PBEsol ΔSCF on r²SCAN+rVV10 geometries predicts that a C atom (in C10H24N3O3W; bonded to N and 3 C; one of 2 alike) of the adsorbed product of the step O-W(NtBu)2(NMe2)* + O3 → O-W(NtBu)2(NMeCH2-OOOH)* (earlier: W(NtBu)2(NMe2)2 binds at O-H and loses NMe2 as HNMe2) on α-cristobalite SiO2 (101) with silanol number α_OH = 4.9 nm⁻² (single silanols) (areal coverage of 0.61 per square nanometer) (remark: its lab check passed, but had no case like this; the product may have lower forms) has a C 1s core-level binding energy (CLBE, from the surface's pre-adsorption vacuum level, aligned to one measured peak) of 291.43 eV.
r²SCAN+rVV10 predicts that the band of the antisymmetric Hf-Cl stretch of Cl bonded to Hf (one mode per cell) at the reacting site after the step O-H* + O-HfCl3* → (O)2HfCl2* + HCl (earlier: HfCl4 binds at O-H and loses Cl as HCl) on amorphous InGaZnO4 with 6.9 OH/nm² (1.2 nm² surface cell) (remark: one small patch, and a learned potential made the glass; the product may have lower forms) has a d_avg of the bonds involved in the stretching mode of 2.352 Å and a longitudinal interatomic force constant (Cartesian IFC) of the bond of 14.0 eV/Å².
HSE06 predicts that O on S's site in Zn4SeS3 (P-43m) (an ordered alloy, with the pure elements as reservoirs) (remark: not checked against measurements) has a formation energy with the Fermi level at midgap of -0.46 eV, a most stable charge state with the Fermi level at midgap of 0.00 e and a ΔE_f(q = 0) with the Fermi energy at the VBM of -0.46 eV.
HSE06 ΔSCF on r²SCAN geometries predicts that a Ga atom (neighbours O at 1.85, 1.87, 1.88 and 2.24 Å; H at 1.71 Å; nearest metal In at 3.02 Å; 1.71 Å from the defect) at an O vacancy holding two H (charge 0; as two H on metals; the missing O was bonded to 1 In and 2 Ga; nearest metals Ga at 2.1 Å, In at 2.1 Å, Ga at 2.4 Å, Ga at 3.2 Å and In at 3.7 Å) in amorphous In-Ga-Zn oxide (In:Ga:Zn = 3:2:1) (remark: not checked against measurements; a learned potential made the glass) has a gallium 2p core-level binding energy minus its mean value in the film without defects of -0.02 eV.